At the PBEsol level, zinc-blende SiGe shows a volume of 21.5 Å³ per atom.
According to PBEsol, rhombohedral GeTe has a theoretical band gap of 0.38 eV. Measurements on it find an optical gap of 0.8 eV (crystalline, approximate absorption edge, probably Burstein-shifted above the true gap).